Calculated properties

[PBEsol] Y3Co2Al9 (space group C2/m, no. 12), neutral cobalt-on-yttrium antisite (17-fold site), relative to the pure elements, supercell of 28 atoms (remark: doubtful: it relaxed to a cell whose proportions differ from the given one's by over 8%): ΔEf = 2.80 eV
[HSE06] Zr2Co2Au (space group P4/mbm), (100) surface, 3.4 Å film: E_vac − EF = 3.93 eV
[PBEsol] Cs2PuO2Cl4 (dicesium plutonyl tetrachloride) (space group C2/m, no. 12), (001)-oriented surface, 5.9 Å thick film: average nearest-neighbor distance ⟨dNN⟩ = 2.482 Å, geometric slab thickness excluding atomic radii = 3.092 Å
[GAM] Ir2O2F3, (001) slab, around 11 Å in thickness, indices relative to the ordered structure's axes (remark: doubtful: the cells may be in different spin or electronic states, so their differences needn't come from the stated change): density of states N(E) averaged over approximately EF ± 0.2 eV = 0.659 states/eV per atom
[HSE06] 1T-Li2NiO2, (0001)-oriented surface, 9.9 Å thick film: IP = 3.95 eV
[TASK] Pu2O2S (plutonium(III) oxysulfide) (space group P-3m1, no. 164), (10-11)-oriented surface, 8.8 Å thick film (remark: doubtful): E_vac − EF = 2.00 eV
[HISS] NbPdTe2 (space group P21/c, no. 14), two-dimensional (2D) nanosheet, 2L: calculated VBM–CBM gap = 0.00 eV
[HSE06] Mn3Fe3Ge2 (space group P-6m2, no. 187), neutral manganese-on-iron antisite, relative to the pure elements, supercell of 24 atoms (remark: doubtful: it includes the strain energy of another functional's geometry): ΔEf = 0.20 eV